{"formula": "Ru(0001), with a quarter layer of O in hcp hollows (2×2)", "case": "surface Ru atom (bonded to 9 Ru, and to N of the adsorbate; 1.1 Å below the adsorbate-free surface's top heavy atom) beside intact adsorbed NF3, coverage 0.99 per nm²", "xc": "r2SCAN ΔSCF on r2SCAN+rVV10 geometries", "remark": "its lab check passed, but had no case like this; at best metastable, as a reacted form is lower", "Ru 3d5/2 core-level binding energy (CLBE, Fermi-level reference, aligned to one measured peak) [eV]": 279.62, "Ru 3d5/2 binding energy shift relative to the substrate peak [eV]": -0.37, "initial-state term of ΔEB(Ru 3d5/2) relative to the substrate line [eV]": -0.39, "Ru 3d5/2 XPS shift due to final-state effects, measured from the substrate's own peak [eV]": 0.02}
{"formula": "bare RuAl(110)", "case": "surface Ru atom (bonded to H, 6 Al and 4 Ru, and to C of the adsorbate; 0.1 Å above the adsorbate-free surface's top heavy atom) beside intact adsorbed pyridine, coverage 1.00 per nm²", "xc": "PBEsol ΔSCF on r2SCAN+rVV10 geometries", "remark": "its lab check passed, but had no case like this; its calibration, in a metal, may not carry over", "Ru 3d5/2 core-level binding energy (CLBE, Fermi-level reference, aligned to one measured peak) [eV]": 278.80}